Computed values

Within GAM, AuC4N3 in Ima2, orthorhombic (remark: doubtful) is found to have a conduction-band effective mass of 2.96 m_e.